First-principles data

| Crystal | System | Functional | Remark | Result |
|---|---|---|---|---|
| wz-GaN:Zn,W with 6.25% Zn and 2.08% W as percentages of all cation sites | 0 GPa, Ga₄₄Zn₃WN₄₈ quasirandom supercell, single configuration, one polar domain | DFT (LDA) | not checked against measurements | elastic tensor component C11 351 GPa; elastic tensor component C12 137 GPa; elastic tensor component C13 101 GPa; elastic tensor component C33 379 GPa; elastic tensor component C44 90 GPa |
| polar orthorhombic (Pca21) Hf₀.₅Zr₀.₅O₂ with Zn on 3.12% of the cation sites and compensating vacancies on 1.56% of the O sites | fully relaxed, one Zr₁₆Hf₁₅ZnO₆₃ special quasirandom structure (SQS), single-domain, x_1 along the long axis and x_3 along P, with P referenced to fluorite | DFT (LDA) | not checked against measurements | elastic tensor component C11 388 GPa; elastic tensor component C22 388 GPa; elastic tensor component C33 383 GPa; elastic tensor component C23 134 GPa; elastic tensor component C13 127 GPa; elastic tensor component C12 157 GPa |
| wurtzite GaN with Sc on 25% of the cation sites, with the dopants filling whole columns along c | stress-free, Ga36Sc12N48 cell, single domain | hybrid DFT (HSE06) | not checked against measurements | elastic tensor component C11 307 GPa; elastic tensor component C12 140 GPa; elastic tensor component C13 116 GPa; elastic tensor component C33 287 GPa; elastic tensor component C44 85 GPa |
| polar orthorhombic (Pca21) HfO₂ with Nd on 12.5% of the cation sites and compensating vacancies on 3.12% of the O sites | fully relaxed, one Hf₂₈Nd₄O₆₂ special quasirandom structure (SQS), single-domain, x_1 along the long axis and x_3 along P, with P referenced to fluorite | r2SCAN+rVV10 | not checked against measurements; the polar phase is strongly distorted | elastic tensor component C11 320 GPa; elastic tensor component C22 404 GPa; elastic tensor component C33 392 GPa; elastic tensor component C23 140 GPa; elastic tensor component C13 98 GPa; elastic tensor component C12 132 GPa |
| polar orthorhombic (Pca21) HfO₂ with Y on 6.25% of the cation sites and compensating vacancies on 1.56% of the O sites | Hf₃₀Y₂O₆₃ SQS (one configuration), (001) film, in-plane strain +1% biaxial, single domain, long axis labelled 1, polarization axis labelled 3 with its sense taken from the fluorite parent | DFT (r2SCAN) | not checked against measurements | elastic tensor component C11 305 GPa; elastic tensor component C22 383 GPa; elastic tensor component C33 376 GPa; elastic tensor component C23 119 GPa; elastic tensor component C13 88 GPa; elastic tensor component C12 109 GPa |
| Ce-substituted Pca2₁ Hf₀.₅Zr₀.₅O₂, 12.5% of cation sites | Hf₁₄Zr₁₄Ce₄O₆₄ SQS (one configuration), (001) film, in-plane strain +2% biaxial, single domain, long axis labelled 1, polarization axis labelled 3 with its sense taken from the fluorite parent | r2SCAN+rVV10 | not checked against measurements | elastic tensor component C11 239 GPa; elastic tensor component C22 358 GPa; elastic tensor component C33 340 GPa; elastic tensor component C23 114 GPa; elastic tensor component C13 74 GPa; elastic tensor component C12 79 GPa |
| Pca2_1 ZrO₂:Si with 6.25% Si on the cation sublattice and 1.56% uncompensated O vacancies on the O sublattice | fully relaxed, one Zr₃₀Si₂O₆₃ special quasirandom structure (SQS), single-domain, x_1 along the long axis and x_3 along P, with P referenced to fluorite | DFT-PBEsol | not checked against measurements | elastic tensor component C11 311 GPa; elastic tensor component C22 351 GPa; elastic tensor component C33 348 GPa; elastic tensor component C23 121 GPa; elastic tensor component C13 104 GPa; elastic tensor component C12 122 GPa |
| polar orthorhombic (Pca21) ZrO2 with Y on 6.25% of the cation sites and Nb on 6.25% of the cation sites | (001) film at -2% biaxial strain, one quasi-random Zr28Y2Nb2O64 cell, single domain, axis 1 the long one and 3 along the polarization as counted from fluorite | DFT (LDA) | not checked against measurements | elastic tensor component C11 450 GPa; elastic tensor component C22 393 GPa; elastic tensor component C33 400 GPa; elastic tensor component C23 152 GPa; elastic tensor component C13 152 GPa; elastic tensor component C12 209 GPa |
| wurtzite AlN doped with Si (18.8% of cation sites), charge-compensated by cation vacancies (6.25% of cation sites) | 0 GPa, Al₃₆Si₉N₄₈ quasirandom supercell, single configuration, one polar domain | DFT-PBEsol | not checked against measurements | elastic tensor component C11 351 GPa; elastic tensor component C12 123 GPa; elastic tensor component C13 97 GPa; elastic tensor component C33 321 GPa; elastic tensor component C44 104 GPa |
| wurtzite AlN with Zn on 16.7% of the cation sites and Hf on 16.7% of the cation sites | (0001) film at +2% biaxial strain, one quasi-random Al32Zn8Hf8N48 cell, single domain | DFT (LDA) | not checked against measurements | elastic tensor component C11 299 GPa; elastic tensor component C12 133 GPa; elastic tensor component C13 126 GPa; elastic tensor component C33 208 GPa; elastic tensor component C44 101 GPa |
| polar orthorhombic (Pca21) Hf₀.₅Zr₀.₅O₂ with Lu on 12.5% of the cation sites and compensating vacancies on 3.12% of the O sites | fully relaxed, one Hf₁₄Zr₁₄Lu₄O₆₂ special quasirandom structure (SQS), single-domain, x_1 along the long axis and x_3 along P, with P referenced to fluorite | DFT (r2SCAN) | not checked against measurements | elastic tensor component C11 331 GPa; elastic tensor component C22 383 GPa; elastic tensor component C33 389 GPa; elastic tensor component C23 130 GPa; elastic tensor component C13 108 GPa; elastic tensor component C12 138 GPa |
| wz-ZnO with a cation-site Mg concentration of 33.3% | single-domain (0001) epitaxial film, -1% biaxial strain, alloy modeled by one Zn₃₂Mg₁₆O₄₈ SQS | DFT (r2SCAN) | not checked against measurements | elastic tensor component C11 210 GPa; elastic tensor component C12 124 GPa; elastic tensor component C13 108 GPa; elastic tensor component C33 219 GPa; elastic tensor component C44 41 GPa |
| wurtzite GaN with Y on 41.7% of the cation sites | stress-free, one quasi-random Ga28Y20N48 cell, single domain | hybrid DFT (HSE06) | not checked against measurements | elastic tensor component C11 220 GPa; elastic tensor component C12 119 GPa; elastic tensor component C13 115 GPa; elastic tensor component C33 184 GPa; elastic tensor component C44 62 GPa |
| Pca2_1 HfO₂:Sn with 6.25% Sn on the cation sublattice and 3.12% uncompensated O vacancies on the O sublattice | fully relaxed, one Hf₃₀Sn₂O₆₂ special quasirandom structure (SQS), single-domain, x_1 along the long axis and x_3 along P, with P referenced to fluorite | DFT (r2SCAN) | not checked against measurements | elastic tensor component C11 336 GPa; elastic tensor component C22 366 GPa; elastic tensor component C33 369 GPa; elastic tensor component C23 119 GPa; elastic tensor component C13 93 GPa; elastic tensor component C12 116 GPa |
| polar orthorhombic (Pca21) ZrO₂ with Pb on 3.12% of the cation sites and compensating vacancies on 1.56% of the O sites | fully relaxed, one Zr₃₁PbO₆₃ special quasirandom structure (SQS), single-domain, x_1 along the long axis and x_3 along P, with P referenced to fluorite | hybrid DFT (HSE06) | not checked against measurements | elastic tensor component C11 333 GPa; elastic tensor component C22 372 GPa; elastic tensor component C33 374 GPa; elastic tensor component C23 121 GPa; elastic tensor component C13 93 GPa; elastic tensor component C12 123 GPa |
| w-ZnO | (0001) film with ε_xx = ε_yy = +3% in the film plane, single domain | r2SCAN+rVV10 | not checked against measurements | elastic tensor component C11 202 GPa; elastic tensor component C12 118 GPa; elastic tensor component C13 107 GPa; elastic tensor component C33 160 GPa; elastic tensor component C44 44 GPa |
| HfO₂:Zr in the polar orthorhombic phase at 75% cation substitution, the dopants filling adjacent (100) cation planes in turn | cell and ions relaxed to zero stress, Zr₂₄Hf₈O₆₄ cell, single-domain state, 1 along the long axis, 3 along P measured from the fluorite phase | r2SCAN+rVV10 | not checked against measurements | elastic tensor component C11 388 GPa; elastic tensor component C22 396 GPa; elastic tensor component C33 382 GPa; elastic tensor component C23 128 GPa; elastic tensor component C13 113 GPa; elastic tensor component C12 151 GPa |
| wurtzite-type Al₀.₇₅Sc₀.₂₅N containing 8.33 at.% substitutional arsenic on an anion basis | 0 GPa, Al₃₆Sc₁₂N₄₄As₄ quasirandom supercell, single configuration, one polar domain | hybrid DFT (HSE06) | not checked against measurements | elastic tensor component C11 307 GPa; elastic tensor component C12 144 GPa; elastic tensor component C13 109 GPa; elastic tensor component C33 243 GPa; elastic tensor component C44 96 GPa |
| Pca2_1 ZrO₂:Ge with 6.25% Ge on the cation sublattice and 3.12% uncompensated O vacancies on the O sublattice | fully relaxed, one Zr₃₀Ge₂O₆₂ special quasirandom structure (SQS), single-domain, x_1 along the long axis and x_3 along P, with P referenced to fluorite | r2SCAN+rVV10 | not checked against measurements | elastic tensor component C11 312 GPa; elastic tensor component C22 328 GPa; elastic tensor component C33 312 GPa; elastic tensor component C23 97 GPa; elastic tensor component C13 77 GPa; elastic tensor component C12 108 GPa |
| wz-Al₀.₇₅Sc₀.₂₅N with a cation-site B concentration of 8.33% | 0 GPa, Al₃₂Sc₁₂B₄N₄₈ quasirandom supercell, single configuration, one polar domain | r2SCAN+rVV10 | not checked against measurements | elastic tensor component C11 304 GPa; elastic tensor component C12 140 GPa; elastic tensor component C13 123 GPa; elastic tensor component C33 244 GPa; elastic tensor component C44 101 GPa |
| In-substituted wurtzite AlN (16.7% of all cation sites) with neighboring c-plane cation layers filled one by one | Al₄₀In₈N₄₈ periodic cell, no epitaxial constraint, relaxed lattice, free of domain walls | DFT-PBEsol | not checked against measurements | elastic tensor component C11 333 GPa; elastic tensor component C12 126 GPa; elastic tensor component C13 104 GPa; elastic tensor component C33 344 GPa; elastic tensor component C44 90 GPa |
| wz-ZnO with a cation-site Be concentration of 25% | 0 GPa, Zn₃₆Be₁₂O₄₈ quasirandom supercell, single configuration, one polar domain | DFT-PBEsol | not checked against measurements | elastic tensor component C11 234 GPa; elastic tensor component C12 125 GPa; elastic tensor component C13 109 GPa; elastic tensor component C33 245 GPa; elastic tensor component C44 49 GPa |
| Ti-substituted Pca2₁ Hf₀.₅Zr₀.₅O₂, 12.5% of cation sites | Hf₁₄Zr₁₄Ti₄O₆₄ SQS (one configuration), (111) film, in-plane strain 0% biaxial, single domain, long axis labelled 1, polarization axis labelled 3 with its sense taken from the fluorite parent | DFT (LDA) | not checked against measurements | elastic tensor component C11 377 GPa; elastic tensor component C22 396 GPa; elastic tensor component C33 378 GPa; elastic tensor component C23 128 GPa; elastic tensor component C13 109 GPa; elastic tensor component C12 149 GPa |
| wz-GaN:Mg,Zr with 16.7% Mg and 16.7% Zr as percentages of all cation sites | 0 GPa, Ga₃₂Mg₈Zr₈N₄₈ quasirandom supercell, single configuration, one polar domain | r2SCAN+rVV10 | not checked against measurements | elastic tensor component C11 282 GPa; elastic tensor component C12 133 GPa; elastic tensor component C13 112 GPa; elastic tensor component C33 245 GPa; elastic tensor component C44 77 GPa |